Simulation summary

LaSr3Se4 (Cmmm) by HSE06 → density of states within about 0.2 eV of the Fermi level 0.237 states/eV per atom
Cr4Nb5 (I4/mmm) by PBEsol → formation energy 0.08 eV per atom
KAlSTe (I212121) by vdW-DF3-opt2 → computed band gap 2.82 eV
CsCl-type PbTe, under 4.5 GPa pressure by PBEsol → density of states within about 0.2 eV of the Fermi level 0.632 states/eV per atom, mean Fermi velocity 7.553 10⁵ m/s
delafossite CuGaO2 (R-3m) by HSE06 (remark: doubtful: it includes the strain energy of another functional's geometry) → formation energy -1.43 eV per atom
Cd3Zn2Se3Te2 (Cm), -2.25% uniaxial strain along [100] by HSE06 → computed smallest direct gap 1.394 eV
TlSeS (P21/c), under 3 GPa pressure by rev-vdW-DF2 → lattice constant a 5.051 Å, lattice constant b 8.655 Å, lattice constant c 7.023 Å, density 6.982 g/cm³, mean distance to the nearest neighbour 2.507 Å, shortest distance from S to its first shell of neighbours 2.536 Å
CuPdLa2O6 (R-3) by PBEsol → formation energy -2.11 eV per atom